{"compound": "AgCuCdAlSe4", "space_group": "I-4", "method": "r2SCAN+rVV10, for the best-conducting or the mean polarisation", "energy of the lowest plasmon for the best-conducting or the mean polarisation [eV]": 1.42}
{"compound": "ThMgNi4", "space_group": "F-43m", "method": "r2SCAN, for the best-conducting or the mean polarisation", "remark": "above a zero of ε1 at 0.15 eV that is too damped to count", "energy of the lowest plasmon for the best-conducting or the mean polarisation [eV]": 9.94}